First-principles data

[PBEsol] RbLi2YCl6 (rubidium lithium yttrium chloride) (space group R-3, no. 148), neutral Cl_i, 40 atoms per supercell: largest shift of a host atom = 0.445 Å